Computed values

| compound | symmetry | method | magnetization M [Bohr magnetons per atom] |
|---|---|---|---|
| LaO<sub>6</sub>Sc<sub>3</sub> | P6<sub>3</sub>/m, #176 | GGA-PBE | 0.00 |
| B<sub>2</sub>Os<sub>2</sub>Si | Cmmm, #65 | r²SCAN | 0.00 |
| MnO | I-4m2, #119 | GGA-PBE | 0.00 |
| K<sub>11</sub>Sb<sub>4</sub> | Pm-3m, #221 | r²SCAN | 0.06 |
| Co<sub>3</sub>O<sub>6</sub>Sr | C2, #5 | r²SCAN+U | 0.00 |
| CaNaSb | P-62m, #189 | vdW-DF3-opt2 | 0.00 |
| ZnIBr | Pna21 | HSEsol | 0.00 |
| K<sub>2</sub>P<sub>3</sub> | Fmmm, #69 | r²SCAN | 0.00 |
| Sc<sub>2</sub>Te<sub>3</sub> | R-3m, #166 | r²SCAN+rVV10 | 0.00 |
| AlLi<sub>6</sub>Si | R-3m, #166 | GGA-PBE | 0.00 |
| LiTiO(AsO4) | Aem2 | r²SCAN | 0.00 |
| HfO<sub>12</sub>Ru<sub>3</sub>Sr<sub>4</sub> | P2<sub>1</sub>/c, #14 | r²SCAN | 0.30 |
| GaGe<sub>2</sub>La<sub>2</sub> | Immm, #71 | r²SCAN | 0.07 |
| F<sub>2</sub>Mg<sub>8</sub>O<sub>7</sub> | P-1, #2 | r²SCAN+rVV10 | 0.00 |
| SrTaF7 | R3m | PBE0 | 0.00 |
| KBa2Ga5Si | P-6m2 | r²SCAN | 0.00 |